DFT results

RbCuScN2 (No. 115), +1% uniaxial deformation along [100]
functional: DFT-PBEsol
magnetic moment: 0.00 μB/atom

Ag2FeNiO4 (C2/c)
functional: PBE+U
magnetic moment: 0.43 μB/atom

Fe2SbTe (P-6m2)
functional: DFT-PBEsol
magnetic moment: 0.57 μB/atom

MnSnSe3 (R3)
functional: DFT-PBE
magnetic moment: 0.70 μB/atom

Na2FeO3 (No. 36), -0.5% isotropic strain within the (001) plane
functional: DFT-PBEsol
magnetic moment: 0.00 μB/atom

MnCo3PbGe3 (No. 146)
functional: DFT-PBEsol
magnetic moment: 0.29 μB/atom

La2RuAlO6 (No. 87)
functional: DFT-PBE
magnetic moment: 0.10 μB/atom

iron(II) chloride (FeCl2), 2D form
functional: DFT (LDA)
magnetic moment: 1.33 μB/atom